Computed values

According to optB88-vdW//r²SCAN+rVV10, the reaction O-[C4H12NSi]* + Mo(NtBu)2(NMe2)2 → O-Mo(NtBu)2(NMe2)* + [C4H12NSi]NMe2 (Mo(NtBu)2(NMe2)2 = bis(tert-butylimido)bis(dimethylamido)molybdenum) at a full inhibitor layer of bis(dimethylamino)dimethylsilane (bound by SiMe2(NMe2)2 + H* → SiC4H12N* + C2H7N; 1.8 per nm²), less one molecule per cell, on amorphous Al2O3 with 7.2×10¹⁴ OH/cm² (1.11 nm² cell) (remark: not checked against measurements; one patch of a glass that a learned potential made; other bonds change too; the slab has a lower form) has a reaction energy from the separated reactants to the adsorbed products of -0.21 eV and a reaction energy from the separated reactants to the separated products of 0.19 eV. According to r²SCAN+rVV10//rev-vdW-DF2, the reaction Al(CH3)2Cl* → Al(CH3)2* + Cl* on Mo(111) (remark: this method puts whole depositions too far uphill) has a reaction energy with each species adsorbed separately of -0.11 eV. At the RPBE//rev-vdW-DF2 level, CH3C(O)CHC(O)O(ads) → CH3C(O)CHCO(ads) + O(ads) on the Cu(111) surface (remark: not checked against measurements) shows a reaction energy with each species adsorbed separately of 0.78 eV. At the RPBE//rev-vdW-DF2 level, splitting of chemisorbed WOCl3 into adsorbed WOCl2 and a chlorine adatom on Si-terminated WSi2(112) with the tetragonal structure (remark: this method puts whole depositions too far uphill; the surface itself rearranges) shows a reaction energy with each species adsorbed separately of -1.02 eV. At the optB88-vdW//rev-vdW-DF2 level, the reaction CH2CHC* → CHCHC* + H* on Ni/Si-terminated NiSi(010) (axes b < a < c) (remark: not checked against measurements) shows a reaction energy with each species adsorbed separately of 0.18 eV. According to rev-vdW-DF2, the surface reaction C2H6_ads → C2H5_ads + H_ads on NiAl(110), Al/Ni termination (remark: not checked against measurements) has a reaction energy with each species adsorbed separately of 0.67 eV. According to r²SCAN+rVV10, the reaction HfCp(NMe2)3 → Hf(NMe2)3* + C5H5* (HfCp(NMe2)3 = (cyclopentadienyl)tris(dimethylamido)hafnium) on Ru(0001) with 1 ML of H in fcc hollow sites (1.01 nm² cell) (remark: not checked against measurements) has an adsorbed-product state energy with respect to the isolated reactants (with annealing of the surface) of -0.13 eV. According to r²SCAN+rVV10//rev-vdW-DF2, the formation of CH3C(C)(CH2)NH2* and H* from CH3C(CH)(CH2)NH2* on the Mo/N-terminated β-Mo2N(001) slab (remark: not checked against measurements) has a reaction energy with each species adsorbed separately of -0.13 eV. According to rev-vdW-DF2, the reaction Al(N(CH3)2)* → Al* + N(CH3)2* on W(110) (remark: this method puts whole depositions too far uphill) has a reaction energy with each species adsorbed separately of -0.13 eV. According to optB88-vdW//rev-vdW-DF2, the dissociation of NH3* into NH2* and H* on the Si-terminated HfSi(210) surface (lattice parameters b < c < a) (remark: not checked against measurements) has a reaction energy with each species adsorbed separately of 0.23 eV. At the rev-vdW-DF2//r²SCAN+rVV10 level, the reaction HfCl4 → HfCl3* + Cl* at a full inhibitor layer of butylphosphonic acid (bound by BuPO3H2 + OH* → PC4H10O3* + H2O; 3.3 per nm²) on amorphous HfO2 with 6.7 OH per nm² (1.19 nm² cell) (remark: not checked against measurements; one patch of a glass that a learned potential made) shows a reaction energy from the separated reactants to the adsorbed products of -0.98 eV. According to optB88-vdW//rev-vdW-DF2, cyclo[C(CO)CHCHCHCH]* → cyclo[CCHCHCHCH]* + CO* on the Rh(211) surface (remark: not checked against measurements) has a reaction energy with each species adsorbed separately of -0.62 eV. According to optB88-vdW//rev-vdW-DF2, the reaction CHNH2* → CHNH* + H* on Mo/Si-terminated tetragonal MoSi2(110) (remark: not checked against measurements) has a reaction energy with each species adsorbed separately of -0.65 eV. At the RPBE//rev-vdW-DF2 level, dissociation of adsorbed SiCl3CH3 into SiCl2CH3* and Cl* on Si-terminated C54 TiSi2(111) (remark: not checked against measurements) shows a reaction energy with each species adsorbed separately of 0.07 eV. At the r²SCAN+rVV10//rev-vdW-DF2 level, the surface reaction cyclo[C(CHC)CCHCHCH](ads) → cyclo[C(CHC)CCCHCH](ads) + H(ads) on Ir(111) (remark: not checked against measurements) shows a reaction energy with each species adsorbed separately of 0.55 eV. According to r²SCAN+rVV10, the reaction [C4H10O3Si]H* + Ru(EtCp)2 → [C4H10O3Si]Ru(EtCp)* + EtCpH (Ru(EtCp)2 = bis(ethylcyclopentadienyl)ruthenium) at a full inhibitor layer of butyltrihydroxysilane (bound by Si(nBu)(OH)3 → SiC4H11O3* + H*; 2.8 per nm²), less one molecule per cell, on methylated amorphous SiO2 with 2.8 Si-CH3/nm² and 1.4 OH/nm² (model of SiOCH) (1.45 nm² cell) (remark: not checked against measurements; one patch of a glass that a learned potential made; the separated products may be too high; the slab may have a lower form) has a reaction energy from the separated reactants to the separated products of 1.68 eV.